DFT results

Crystal, Symmetry, Functional, Remark, Alloy formation enthalpy from the R3 parent compounds Li2SbNbO6 and Na2SbNbO6 [meV per atom]
Na3LiSb2Nb2O12, R3, PBE0, doubtful: it includes the strain energy of another functional's geometry, 16.48